Q: What does r2SCAN give for chlorine interfacial diffusion at the coincidence-lattice interface of Mo(110) against Ti(0001) (matched at 15:14 surface cells, rotated by 0.4°, Ti strained by 1.4% and -0.6%) (remark: this method missed its lab check; an idealized interface; metastable, as the host can rebuild around the defect; the defect probably lies lower away from the interface; not relaxed in its magnetic state; may depend on the cell's width; the interface's composition is only metastable; a lower structure of the clean boundary exists)?
A: The migration barrier of the Cl interstitial or interstitialcy (along [-111]) is 3.17 eV.

Q: What does r2SCAN give for chlorine diffusion along the Σ5 (210)[001] symmetric tilt grain boundary in fcc copper (remark: this method missed its lab check; may depend on the cell's width)?
A: The migration barrier of the Cl interstitial or interstitialcy (along [1-20]) is 1.05 eV.

Q: What does RPBE give for Cl migration along the coincidence-lattice interface of Rh(111) with Si-terminated 3C-SiC(111) (matched at 4:3 surface cells, rotated by 30°, SiC strained by 0.7% and 0.7%) (remark: the same calculation in r2SCAN missed its lab check; an idealized interface; may depend on the cell's width)?
A: The migration barrier of the Cl interstitial or interstitialcy (along [-101]) is 1.26 eV and the migration barrier of the Cl interstitial or interstitialcy (along [1-21]) is 1.26 eV.